DFT results

triclinic niobium molybdenum oxide (Nb2MoO8) [#1] by r²SCAN => ρ_calc 4.39 g/cc, decomposition energy ΔEd (compound minus competing phases) 14 meV per atom, cohesive energy per atom 6.33 eV per atom